DFT-r2SCAN run on amorphous In-Ga-Zn-O (In:Ga:Zn = 1:1:2), Zn atom (bonded to 5 O; 3.50 Å from the defect) at an O vacancy (charge +2; the missing O was bonded to 2 In and 2 Zn; nearest metals Zn at 1.8 Å, In at 2.3 Å, In at 2.3 Å, Zn at 2.8 Å and Ga at 3.3 Å) (remark: not checked against measurements; a learned potential made the glass; without the cell's charged background, about 0.2 eV higher per unit of positive charge; with the core hole its sign may differ) finished: initial-state Zn 1s binding-energy shift (relative to its element's mean in the defect-free film) = 0.14 eV, initial-state Zn 1s binding-energy shift (relative to the same atom without the defect) = 0.40 eV
DFT-r2SCAN run on amorphous Ga-Zn oxide (Ga:Zn = 1:5), Zn atom (bonded to 4 O; 3.51 Å from the defect) at an O vacancy holding two H (charge 0; as two H on metals; the missing O was bonded to 4 Zn; nearest metals Zn at 1.6 Å, Zn at 2.1 Å, Zn at 2.1 Å, Zn at 2.7 Å and Zn at 3.5 Å) (remark: not checked against measurements; a learned potential made the glass; includes a lasting rearrangement of the glass; with the core hole its sign may differ) finished: initial-state Zn 1s binding-energy shift (relative to its element's mean in the defect-free film) = 0.06 eV, initial-state Zn 1s binding-energy shift (relative to the same atom without the defect) = 0.08 eV
DFT-r2SCAN run on amorphous oxide of Ga and Zn in the atomic ratio 1:2, Zn atom (bonded to 4 O; 2.87 Å from the defect) at interstitial H (charge +1; as a hydroxyl; nearest metals Zn at 2.4 Å, Zn at 2.4 Å, Zn at 2.4 Å, Ga at 2.6 Å and Zn at 2.8 Å) (remark: not checked against measurements; a learned potential made the glass; includes a lasting rearrangement of the glass; without the cell's charged background, about 0.2 eV higher per unit of positive charge; with the core hole its sign may differ) finished: initial-state Zn 1s binding-energy shift (relative to its element's mean in the defect-free film) = -0.65 eV, initial-state Zn 1s binding-energy shift (relative to the same atom without the defect) = -0.24 eV
DFT-r2SCAN run on amorphous oxide of In and Zn in the atomic ratio 1:2, Zn atom (neighbours O at 1.95, 1.98, 2.03, 2.10 and 2.46 Å; nearest metal Zn at 2.70 Å), non-defective cell, melt-quench realization 3 (remark: not checked against measurements; a learned potential made the glass) finished: initial-state Zn 1s binding-energy shift (relative to its element's mean in the defect-free film) = 0.02 eV
DFT-r2SCAN run on amorphous In-Zn oxide (In:Zn = 1:5), Zn atom (bonded to 4 O; 3.77 Å from the defect) at interstitial H (charge -1; as H on metal; nearest metals Zn at 1.7 Å, Zn at 1.7 Å, Zn at 2.1 Å, Zn at 2.6 Å and In at 3.1 Å) (remark: not checked against measurements; a learned potential made the glass; usually not the lowest form at this charge; without the cell's charged background, about 0.2 eV higher per unit of positive charge; with the core hole its sign may differ) finished: initial-state Zn 1s binding-energy shift (relative to its element's mean in the defect-free film) = -0.16 eV, initial-state Zn 1s binding-energy shift (relative to the same atom without the defect) = -0.37 eV
DFT-r2SCAN run on amorphous oxide of Ga and Zn in the atomic ratio 2:1, Zn atom (bonded to 4 O; 3.84 Å from the defect) at interstitial H (charge -1; as H on metal; nearest metals Ga at 1.5 Å, Ga at 2.6 Å, Ga at 2.8 Å, Ga at 3.1 Å and Zn at 3.1 Å) (remark: not checked against measurements; a learned potential made the glass; usually not the lowest form at this charge; includes a lasting rearrangement of the glass; without the cell's charged background, about 0.2 eV higher per unit of positive charge; with the core hole its sign may differ) finished: initial-state Zn 1s binding-energy shift (relative to its element's mean in the defect-free film) = -0.20 eV, initial-state Zn 1s binding-energy shift (relative to the same atom without the defect) = -0.27 eV
DFT-r2SCAN run on amorphous In-Ga-Zn-O (In:Ga:Zn = 1:3:2), Zn atom (bonded to 5 O and 1 H; to 6 O without the defect; 1.87 Å from the defect) at an O vacancy with one H 3.9 Å away (charge -1; as H on metal; the missing O was bonded to 1 Ga and 3 Zn; the metals nearest to the vacant site are Ga at 1.6 Å, Zn at 1.6 Å, Ga at 2.0 Å, Ga at 3.2 Å and Ga at 3.3 Å) (remark: not checked against measurements; a learned potential made the glass; it may ionize in a larger cell; metals trap two of the electrons, and in HSE06 such forms are almost never as stable as charge +1; without the cell's charged background, about 0.2 eV higher per unit of positive charge; with the core hole its sign may differ) finished: initial-state Zn 1s binding-energy shift (relative to its element's mean in the defect-free film) = 0.10 eV, initial-state Zn 1s binding-energy shift (relative to the same atom without the defect) = 0.56 eV
DFT-r2SCAN run on amorphous In-Ga-Zn-O (In:Ga:Zn = 5:1:6), Zn atom (bonded to 4 O; 2.07 Å from the defect) at an O vacancy (charge 0; the missing O was bonded to 4 Zn; nearest metals Zn at 1.6 Å, Zn at 1.6 Å, Zn at 1.7 Å, Zn at 2.1 Å and Ga at 3.5 Å) (remark: not checked against measurements; a learned potential made the glass; with the core hole its sign may differ) finished: initial-state Zn 1s binding-energy shift (relative to its element's mean in the defect-free film) = 0.18 eV, initial-state Zn 1s binding-energy shift (relative to the same atom without the defect) = 0.48 eV